Calculated properties

r²SCAN gives Na3In3SnO8 [R-3m] a m*_DOS (electrons) of 0.33 m_0, a conduction band effective density of states Nc at 300 K of 4.7e+18 cm^-3, a gap to the next-higher conduction band of 3.76 eV, an effective mass of holes of 4.3 m_0, a mdh* of 12 m_0 and a Nv at 300 K of 1e+21 cm^-3.
r2SCAN+rVV10 gives C7H15N3O6 [#1] a m*_DOS (electrons) of 10 m_0, a conduction band effective density of states Nc at 300 K of 8.3e+20 cm^-3, a gap to the next-higher conduction band of 0.29 eV, an effective mass of holes of 5.4 m_0, a mdh* of 8.2 m_0 and a Nv at 300 K of 5.8e+20 cm^-3.
r²SCAN gives Cs2BeO2 [#12] a m*_DOS (electrons) of 0.43 m_0, a conduction band effective density of states Nc at 300 K of 7.1e+18 cm^-3, a gap to the next-higher conduction band of 1.55 eV, an effective mass of holes of 6.4 m_0, a mdh* of 5.9 m_0 and a Nv at 300 K of 3.6e+20 cm^-3.
r²SCAN gives RbH2PO3S [#8] a m*_DOS (electrons) of 0.45 m_0, a conduction band effective density of states Nc at 300 K of 7.5e+18 cm^-3, a gap to the next-higher conduction band of 1.41 eV, an effective mass of holes of 8.5 m_0, a mdh* of 13 m_0 and a Nv at 300 K of 1.2e+21 cm^-3.
r2SCAN+rVV10 gives C15H13BrO3S [#4] a m*_DOS (electrons) of 6.9 m_0, a conduction band effective density of states Nc at 300 K of 4.5e+20 cm^-3, a gap to the next-higher conduction band of 0.00 eV, an effective mass of holes of 11 m_0, a mdh* of 9.5 m_0 and a Nv at 300 K of 7.4e+20 cm^-3.
r2SCAN+rVV10 gives Cs3VO2S2 [#44] a m*_DOS (electrons) of 4.4 m_0, a conduction band effective density of states Nc at 300 K of 2.3e+20 cm^-3, a gap to the next-higher conduction band of 0.32 eV, an effective mass of holes of 2.7 m_0, a mdh* of 4.0 m_0 and a Nv at 300 K of 2e+20 cm^-3.
r2SCAN+rVV10 predicts that FrAs4O6I [#191] has a m*_DOS (electrons) of 0.44 m_0, a conduction band effective density of states Nc at 300 K of 7.3e+18 cm^-3, a gap to the next-higher conduction band of 0.15 eV, an effective mass of holes of 0.98 m_0, a mdh* of 4.1 m_0 and a Nv at 300 K of 2.1e+20 cm^-3.
r2SCAN+rVV10 gives CsRbAu4P2 [#119] a m*_DOS (electrons) of 0.62 m_0, a conduction band effective density of states Nc at 300 K of 1.2e+19 cm^-3, a gap to the next-higher conduction band of 0.16 eV, an effective mass of holes of 0.65 m_0, a mdh* of 1.9 m_0 and a Nv at 300 K of 6.6e+19 cm^-3.
r²SCAN predicts that LaCe2CuN4 [#63] has a m*_DOS (electrons) of 9.2 m_0, a conduction band effective density of states Nc at 300 K of 7e+20 cm^-3, a gap to the next-higher conduction band of 0.00 eV, an effective mass of holes of 2.5 m_0, a mdh* of 7.0 m_0 and a Nv at 300 K of 4.6e+20 cm^-3.
r2SCAN+U gives TlCeIn2I6 [#146] a m*_DOS (electrons) of 22 m_0, a conduction band effective density of states Nc at 300 K of 2.5e+21 cm^-3, a splitting between the lowest CB and the next like-spin CB of 0.00 eV, an energy separation to the opposite-spin conduction band minimum of 0.89 eV, an effective mass of holes of 1.2 m_0 and a mdh* of 1.1 m_0.
r2SCAN+rVV10 gives Cs2LiPS4 [#70] a m*_DOS (electrons) of 0.94 m_0, a conduction band effective density of states Nc at 300 K of 2.3e+19 cm^-3, a gap to the next-higher conduction band of 0.21 eV, an effective mass of holes of 2.6 m_0, a mdh* of 3.4 m_0 and a Nv at 300 K of 1.6e+20 cm^-3.
r²SCAN gives Ag2CrV2S6 [C2/m] a m*_DOS (electrons) of 3.9 m_0, a conduction band effective density of states Nc at 300 K of 1.9e+20 cm^-3, a splitting between the lowest CB and the next like-spin CB of 0.06 eV, an effective mass of holes of 2.1 m_0, a mdh* of 3.8 m_0 and a Nv at 300 K of 1.9e+20 cm^-3.